Simulation summary

[r²SCAN+rVV10] a regular Si-O bond near the interface of nitrided SiO2 on Si(001), 0.9 Å into the amorphous SiO2 from interface 1, total charge 0, reaction: among the atoms of Si-O + H2O, a step that breaks O-H and forms Si-O and O-H (remark: one path at one site in one model; a more direct path may be much lower; a higher saddle may be missing; not checked against measurements): ETS − E(site⁰) − E(H2O, gas) = 1.65 eV
[r²SCAN+rVV10] V_O near the a-Al2O3/a-SiO2 interface, 6.1 Å into the amorphous SiO2 from interface 1, total charge 0, reaction: among the atoms of Si-Si + H2O, a step that breaks O-H and forms Si-H (remark: one path at one site in one model; a more direct path may be much lower; may include a change elsewhere in the stack; the top is that of the reactants' approach, before the bond breaks; the bond breaks after this top; not checked against measurements): ETS − E(site⁰) − E(H2O, gas) = -0.66 eV